Relaxed structures from a DFT study of C on N's site next to Mg on Al's site in AlN (P63mc)

They can include metastable forms, forms that only their symmetry keeps from distorting, and reference structures, such as a clean host or a free molecule. Many lattices were held, and may come from another functional. Learned potentials proposed many of the starting structures, and made any amorphous part.

A supercell with the defect (79 Al, 1 C, 1 Mg and 79 N atoms, charge -1, net moment 1 μB), relaxed in HSE06:
160
Lattice="-12.4285 0 0 6.2142 -5.3817 9.9579 -1.5536 13.4542 0" pbc="T T T"
Al -12.43 1.793 0.005
Al -9.319 1.791 0.005
Al -6.216 1.795 0.003
Al -3.107 1.798 0.001
Al -10.874 4.462 0.015
Al -7.771 4.485 0.005
Al -4.661 4.485 0.002
Al -1.551 4.486 0.004
Al -12.447 7.187 0.014
Al -9.303 7.187 0.014
Al -6.214 7.171 0.003
Al -3.107 7.171 0.003
Al -10.875 9.862 0.003
Al -7.769 9.867 0.004
Al -1.552 9.867 0.004
Al -12.428 12.556 0.003
Al -9.321 12.555 0.003
N -10.874 -0.901 1.902
N -7.763 -0.903 1.902
N -4.655 -0.888 1.89
N -1.564 -0.897 1.889
N -9.306 1.762 1.9
N -6.214 1.792 1.902
N -3.109 1.797 1.9
N -0.014 1.763 1.9
N -10.874 4.34 1.869
N -7.766 4.481 1.905
N -4.661 4.48 1.903
N -1.554 4.482 1.904
N -9.201 7.246 1.869
N -6.191 7.174 1.897
N -3.13 7.176 1.898
N -0.119 7.246 1.868
N -10.874 9.867 1.903
N -7.75 9.892 1.899
N -4.662 9.871 1.89
N -1.57 9.892 1.898
Mg -10.874 6.277 2.426
Al -10.874 0.893 2.487
Al -7.76 0.886 2.493
Al -4.658 0.901 2.486
Al -1.564 0.889 2.487
Al -9.323 3.563 2.489
Al -6.217 3.588 2.493
Al -3.104 3.59 2.493
Al 0.003 3.563 2.488
Al -7.753 6.291 2.488
Al -4.661 6.277 2.491
Al -1.567 6.292 2.488
Al -9.3 8.979 2.487
Al -6.212 8.969 2.48
Al -3.11 8.971 2.48
Al -0.02 8.979 2.487
Al -10.874 11.656 2.49
Al -7.756 11.669 2.487
Al -4.664 11.66 2.481
Al -1.563 11.671 2.484
N -9.32 -1.794 4.391
N -6.201 -1.78 4.389
N -3.112 -1.792 4.386
N -0.011 -1.779 4.387
N -7.756 0.882 4.393
N -4.659 0.902 4.387
N -1.568 0.887 4.389
N 1.554 0.886 4.391
N -9.3 3.541 4.391
N -0.022 3.542 4.39
N -6.213 3.584 4.394
N -3.108 3.588 4.393
N -7.723 6.281 4.391
N -4.661 6.277 4.392
N -1.598 6.283 4.391
N -9.293 9.011 4.391
N -6.208 8.973 4.387
N -3.114 8.976 4.388
N -0.028 9.012 4.391
C 1.553 6.277 4.59
Al -7.763 -0.906 4.977
Al -4.656 -0.887 4.982
Al -1.562 -0.897 4.978
Al 1.553 -0.904 4.977
Al -9.312 1.769 4.979
Al -6.212 1.792 4.982
Al -3.109 1.797 4.981
Al -0.01 1.77 4.977
Al 1.554 4.404 4.983
Al -7.776 4.487 4.973
Al -4.661 4.485 4.977
Al -1.545 4.489 4.973
Al -9.256 7.214 4.982
Al -6.198 7.178 4.981
Al -3.123 7.18 4.98
Al -0.065 7.215 4.984
Al -7.751 9.884 4.977
Al -4.662 9.87 4.976
Al -1.569 9.886 4.977
Al 1.554 9.857 4.973
N -6.205 -3.582 6.879
N -3.108 -3.587 6.877
N -0.008 -3.58 6.881
N 3.107 -3.588 6.879
N -7.766 -0.903 6.875
N -4.658 -0.891 6.883
N -1.557 -0.899 6.875
N 1.553 -0.902 6.878
N -6.211 1.791 6.883
N -3.11 1.793 6.883
N -0.003 1.781 6.878
N 3.11 1.781 6.88
N 1.554 4.45 6.902
N -7.769 4.484 6.877
N -4.661 4.486 6.876
N -1.552 4.485 6.877
N -9.295 7.191 6.901
N -6.207 7.178 6.884
N -3.114 7.178 6.883
N -0.027 7.192 6.902
Al 1.553 6.277 7.414
Al -6.212 -1.792 7.469
Al -3.106 -1.795 7.469
Al -0.004 -1.79 7.472
Al 3.108 -1.795 7.467
Al -7.766 0.89 7.468
Al -4.659 0.899 7.493
Al -1.556 0.893 7.469
Al 1.553 0.893 7.468
Al -6.214 3.59 7.464
Al -3.107 3.591 7.465
Al -0.006 3.577 7.472
Al 3.113 3.577 7.472
Al -7.76 6.277 7.472
Al -4.66 6.278 7.473
Al -1.561 6.278 7.472
Al -6.212 8.971 7.471
Al -3.109 8.971 7.47
Al -0.004 8.979 7.472
Al 3.112 8.978 7.471
N 1.552 6.278 9.343
N -4.66 -4.484 9.371
N -1.551 -4.487 9.369
N 1.553 -4.476 9.372
N 4.658 -4.479 9.37
N -6.222 -1.799 9.36
N -3.099 -1.801 9.359
N 0 -1.793 9.371
N 3.106 -1.792 9.368
N -4.66 0.896 9.397
N -1.547 0.89 9.358
N 1.554 0.894 9.365
N 4.654 0.89 9.358
N -6.214 3.598 9.356
N -3.107 3.598 9.356
N -0.005 3.583 9.371
N 3.112 3.584 9.372
N -7.765 6.28 9.371
N -4.66 6.28 9.372
N -1.556 6.279 9.37
Al 1.553 4.486 9.943
Al 0.004 7.175 9.942
Al 3.101 7.174 9.942
